Computed values

r²SCAN predicts that the In3S4 (40-1) surface [No. 12] has a surface energy of 0.19 J/m².
r2SCAN+rVV10 gives RbCuSe [No. 187] a net magnetic moment of 0.00 μB per atom.
r2SCAN+rVV10 gives BiSb [No. 186] a formation energy of 0.14 eV per atom.
an independent-particle absorption spectrum (r2SCAN, shifted to G0W0's gap) gives Mg19BeSe19S [No. 160] (gap: G0W0, wavelength: 589, thickness: 500) a calculated height of the onset of absorption above the band gap of 1.91 eV, a refractive index at 589 nm of 2.38 and a birefringence at 589 nm of 0.013.
r²SCAN predicts that the CdSc2O4 (131) surface [No. 63] has a surface energy of 1.24 J/m².
r²SCAN predicts that Na4Ba4CaCd3Ga4Se16 [No. 82] has a formation energy of -1.37 eV per atom.
r²SCAN predicts that NaLiInBi [No. 129] has a formation energy of -0.38 eV per atom.
r²SCAN predicts that KVWO6 [No. 9] has a net magnetic moment of 0.00 μB per atom.
r2SCAN+rVV10 predicts that HgWSe2 [No. 187] has a volume of 22.5 Å³ per atom.
r²SCAN predicts that Cs3InSb2 [No. 12] has a volume of 51.8 Å³ per atom.
HSE gives CaTh2O5 [No. 14] a volume of 14.8 Å³ per atom.
r²SCAN predicts that Ca2AgO3 [No. 2] has a bulk modulus of 99 GPa.
HSE gives GeOS [No. 24] a calculated band gap of 3.59 eV.
r²SCAN predicts that LiBe2AlS4 [No. 82] (temperature: 300, grain: 20) has a lattice thermal conductivity in its best direction at 300 K by the Boltzmann equation in r2SCAN of 39.31 W/(m K), a mean lattice thermal conductivity with one isotope of each element at 300 K by the Boltzmann equation in r2SCAN of 38.81 W/(m K), a share of the heat-carrying phonons' scattering that is by four-phonon collisions at 300 K by the Boltzmann equation in r2SCAN of 5.5 %, a free path beyond which half of the heat is carried at 300 K by the Boltzmann equation in r2SCAN of 143.5 nm, a lattice thermal conductivity along a at 300 K by the Boltzmann equation in r2SCAN of 39.31 W/(m K) and a lattice thermal conductivity along b at 300 K by the Boltzmann equation in r2SCAN of 39.31 W/(m K).
BSE on r2SCAN gives Bi2Hg3O6 [No. 167] (element: O) a depth of the O K edge's first peak under the conduction band by the Bethe-Salpeter equation of 1.5 eV and a linear dichroism of the O K edge of 1.32 Mb.
r2SCAN+rVV10 predicts that Mg3GeTe [No. 156] has a net magnetic moment of 0.00 μB per atom.
r2SCAN+DMFT at 600 K with a fixed double counting, paramagnetic, from the conductivity under 0.5 eV predicts that YFe3 [No. 166] (double counting: fixed, bands: r2scan, kelvin: 600, wavelength: 5000) has a plasma energy of the conductivity under 0.5 eV by DMFT of 4.33 eV.
r²SCAN gives the (103) surface of Ba3Mg2As2F4 [I4/mmm] a surface energy of 0.63 J/m².
HSE predicts that Y2O2S [Immm] has a formation energy of -3.31 eV per atom.
r2SCAN+rVV10 predicts that Au2Bi3 [P63/mmc] has a density of 12.56 g/cm³, an energy above competing phases of 28 meV/atom, a cohesive energy of 3.03 eV/atom and a states at Fermi level of 0.37 per eV per atom.
isotropic Eliashberg theory in PBEsol gives Sc8O7 [Fm-3m] a superconducting temperature by isotropic Eliashberg theory of 16.2 K.
r2SCAN+U gives Ca2VO4(O2) [No. 14] a shear modulus of 36 GPa and a Young's modulus of 94 GPa.
r²SCAN predicts that the Zr3TiSn4O12 (13-41) surface [No. 160] has a surface energy of 0.86 J/m².
r²SCAN gives the Al4Si3O12 (20-1) surface [No. 12] a surface energy of 0.80 J/m².
Boltzmann transport with scattering in proportion to the density of states (r2SCAN's bands fitted to HSE06's, with spin-orbit coupling) gives Sc4O4Se3 [No. 38] a Seebeck coefficient with 10²¹ electrons per cm³ at 600 K, with scattering in proportion to the density of states of -26 μV/K and a Seebeck coefficient with 10²¹ holes per cm³ at 600 K, with scattering in proportion to the density of states of 47 μV/K.
HSEsol predicts that TlBiSe2 [R-3m] has a volume of 29.0 Å³ per atom.
phonons alone in PBEsol, at 300 K, with spin-orbit coupling predicts that CsHf3Bi4Sb [P6/mmm] has a phonon-limited resistivity at 300 K, with spin-orbit coupling of 44.33 μΩ cm and a mean free path of electrons at 300 K, with spin-orbit coupling of 5.1 nm.
GGA-PBEsol gives Hf5Si3B [P63/mcm] a density of 11.12 g/cm³, an energy above competing phases of 66 meV/atom and a states at Fermi level of 0.61 per eV per atom.
r²SCAN gives GdAu3O6 [No. 148] (remark: the magnetic order is undecided) a largest atomic moment of 6.85 μB, a magnetisation of 0.57 T and a lead of parallel spins over the best other order of 0.0 meV per magnetic atom.
r²SCAN gives MgSiAs2 [C222] a density of 3.60 g/cm³, an energy above competing phases of 37 meV/atom and a cohesive energy of 3.41 eV/atom.
r²SCAN predicts that MgZr2N3 [No. 164] has a shear modulus of 145 GPa and a Young's modulus of 354 GPa.
r²SCAN predicts that Li5NbO5 [No. 12] has an electronic permittivity by r2SCAN of 3.60.